Computed values

1. orthorhombic intermetallic RhSn2 [Cmce], -2% strain applied along the [100] axis: PBEsol (remark: doubtful: the average over energy may be far from the value at the Fermi level itself, and can even change the other way) density of states within about 0.4 eV of the Fermi level 0.388 states/eV per atom
2. monoclinic Y3Sc3AsSe5 [Cm], keeping the Y3Sc3AsS5 lattice: LDA density of states within about 0.4 eV of the Fermi level 0.441 states/eV per atom
3. orthorhombic intermetallic Mo2Ni3Au3 [Pmmn], keeping the Mo2Pd3Au3 lattice: PBEsol density of states within about 0.4 eV of the Fermi level 1.168 states/eV per atom, spin polarisation near the Fermi level 5.64 %, largest spin moment on one atom 0.734 μB
4. orthorhombic intermetallic Ru6Pt6CuNi3 [Fmm2]: BEEF-vdW density of states within about 0.4 eV of the Fermi level 1.362 states/eV per atom
5. rhombohedral intermetallic Au6In5Bi [R32], +4.5% strain applied along the [1-100] axis: HSE06 density of states within about 0.4 eV of the Fermi level 0.319 states/eV per atom, uniaxial stress, positive in tension 2.022 GPa
6. IrRhCoCu [P3m1], spins parallel: LDA density of states within about 0.4 eV of the Fermi level 1.086 states/eV per atom, spin polarisation near the Fermi level 4.40 %, largest spin moment on one atom 1.783 μB
7. Cd2Sn4Se5Te [P3m1]: WC density of states within about 0.4 eV of the Fermi level 0.135 states/eV per atom
8. Y12AlSn3 [P4/mmm]: optB88-vdW density of states within about 0.4 eV of the Fermi level 1.257 states/eV per atom
9. tetragonal lead cadmium tin telluride Pb2CdSnTe4 [P4/mmm], ordered P4mm structure with 57% unlike-atom pairs: LDA (remark: doubtful) density of states within about 0.4 eV of the Fermi level 0.207 states/eV per atom
10. monoclinic intermetallic Au8Sn3 [C2/m]: LDA density of states within about 0.4 eV of the Fermi level 0.328 states/eV per atom
11. tetragonal intermetallic Cu2PtNiAl4 [P4/mmm]: LDA density of states within about 0.4 eV of the Fermi level 0.238 states/eV per atom
12. orthorhombic Al2B5N4As3 [Imm2], keeping the Al2B5N4P3 lattice: OFR2 density of states within about 0.4 eV of the Fermi level 0.181 states/eV per atom
13. Ti3C2Si MAX phase: r2SCAN+rVV10 density of states within about 0.4 eV of the Fermi level 0.299 states/eV per atom
14. rhombohedral indium lithium sulfide InLiS [R-3m]: PBEsol (remark: doubtful: the average over energy may be far from the value at the Fermi level itself, and can even change the other way) density of states within about 0.4 eV of the Fermi level 0.164 states/eV per atom
15. trigonal rhenium tungsten selenide ReWSe4 [P-3m1]: OFR2 (remark: doubtful: a missing or small moment may come from starting with too little spin, or none) density of states within about 0.4 eV of the Fermi level 0.537 states/eV per atom
16. orthorhombic MnRhAsO [Pmmn], up-down-up-down spin configuration: WC density of states within about 0.4 eV of the Fermi level 0.320 states/eV per atom, largest spin moment on one atom 3.739 μB, energy relative to the parallel start -125.7 meV per Mn atom
17. monoclinic intermetallic TaNb2Mo8 [C2/m], +2% biaxial strain parallel to (001), zero out-of-plane strain: HSE06 density of states within about 0.4 eV of the Fermi level 0.415 states/eV per atom, energy relative to the unstrained cell 21.86 meV/atom, mean in-plane stress, positive in tension 10.51 GPa
18. orthorhombic intermetallic Ti2Ta2CoAl7 [Imm2], ε_biax = -1.5% in the (001) plane: r2SCAN density of states within about 0.4 eV of the Fermi level 0.483 states/eV per atom, spin polarisation near the Fermi level -6.40 %, largest spin moment on one atom 1.303 μB
19. orthorhombic tantalum molybdenum nitride TaMoN2 [Pmm2], ordered Pmm2 structure with 33% unlike-atom pairs: PBEsol density of states within about 0.4 eV of the Fermi level 0.390 states/eV per atom, energy relative to the Pmm2 order with 17% unlike pairs 0.281 meV/atom
20. tetragonal intermetallic PdAuAl2 [P4/mmm]: WC density of states within about 0.4 eV of the Fermi level 0.245 states/eV per atom
21. trigonal Si9C7 [P3m1]: MN15-L (remark: doubtful: the cell's symmetry or starting geometry may have kept it from a lower structure) density of states within about 0.4 eV of the Fermi level 0.175 states/eV per atom
22. TiRuAl [Amm2], -1.5% uniaxial strain along [001]: PBEsol density of states within about 0.4 eV of the Fermi level 1.018 states/eV per atom, energy relative to the unstrained cell 2.272 meV/atom, uniaxial stress, positive in tension -3.007 GPa
23. trigonal intermetallic Ti2Co8NiGa [P3m1]: r2SCAN (remark: doubtful) density of states within about 0.4 eV of the Fermi level 0.953 states/eV per atom, spin polarisation near the Fermi level -50.45 %, largest spin moment on one atom 1.847 μB
24. AuCu3-type NpPd3: PBEsol density of states within about 0.4 eV of the Fermi level 1.867 states/eV per atom, largest spin moment on one atom 3.170 μB; vs measured: ordered moment 2 μB (for Np, 4.2 K)